DFT results

* Y₃MgNi₂ intermetallic in P4/mmm: r2SCAN atomic volume 22.1 Å^3/atom
* Hf6CoGa2 in P-62m: r2SCAN atomic volume 19.1 Å^3/atom